## hexagonal HfN (P63/mmc, #194), +1.6% uniaxial deformation along [0001]
WC results
remark: doubtful
Fermi velocity averaged over the Fermi surface: 6.469 10⁵ m/s

## tetragonal Nb2CN (P4/mmm, #123), shear strain of +2.25% between the [110] and [001] directions
GGA-PBE results
Fermi velocity averaged over the Fermi surface: 7.885 10⁵ m/s
E_strain: 2.395 meV/atom
shearing stress: 3.064 GPa